an extra F atom at the dangling bond of a C atom bound to three Si atoms near the interface in model 3 of SiO<sub>2</sub> on the (0001) and (000-1) faces of 4H-SiC (0.9 Å into the 4H-SiC from interface 2, the C face, (000-1), of 4H-SiC against SiO2) was studied in r²SCAN (remark: one site in one model; the site was built around H, so may be tight; a lower structure may be missing; not checked against measurements), where its binding energy (positive if bound) relative to interstitial F 7.1 Å into the 4H-SiC (Fermi level at the VBM of 4H-SiC) equals 4.40 eV, its binding energy (positive if bound) relative to interstitial F 7.1 Å into the 4H-SiC (Fermi level at mid-gap of 4H-SiC) equals 4.20 eV and its binding energy (positive if bound) relative to interstitial F 7.1 Å into the 4H-SiC (Fermi level at the CBM of 4H-SiC) equals 1.71 eV.